r2SCAN run on VFeAl12 [Amm2] finished: elastic tensor component C44 = 76.3 GPa, elastic tensor component C55 = 71.9 GPa, elastic tensor component C66 = 55.5 GPa
r2SCAN run on Cu2Pd9Sc [P4/mmm, No. 123] finished: V/N = 14.7 Å3/atom